First-principles data

Calculations on single H2O on free-standing 1L 1H-MoS2 (one molecule) with a one-ring hole of three Mo and three S columns (chemisorbed) with r2SCAN+rVV10 (remark: one such state, which may not be the lowest) yield a distance of its centre of mass from the sheet's mid-plane of 0.74 Å, a lateral distance of its centre of mass from the defect's centre of 1.65 Å, an angle between the line from the molecule's O to the mean of its H and the normal that points away from the sheet of 35 degrees, a Bader charge of the molecule of 0.02 e, a shortest distance from the molecule's O to the sheet's Mo of 2.11 Å and a longest O-H bond length in the molecule of 0.992 Å.